DFT results

## bare anatase-phase TiO₂ (101) substrate, surface Ti atom (bonded to 5 O, and to Cl of the adsorbate; 0.8 Å below the adsorbate-free surface's top heavy atom) beside intact adsorbed SiMe3Cl, adsorbate coverage of 0.86 per nm²
r²SCAN+rVV10 results
remark: at best metastable, as a reacted form is lower
smallest bond length d(Ti–O): 1.81 Å
longest Ti–O bond: 2.05 Å
interatomic distance of the Ti-Cl bond (substrate to adsorbate): 2.78 Å